First-principles data

La$_{2}$SbSe [R-3m, rhombohedral]; DFT-r2SCAN; resistivity times mean free path, ρλ (in the basal plane) 24.19 10⁻¹⁶ Ω m²; resistivity times mean free path, ρλ (along c) 19.67 10⁻¹⁶ Ω m²
AuCdCuSiTe$_{4}$ [I-4, tetragonal]; DFT-PBEsol; formation energy -0.10 eV/atom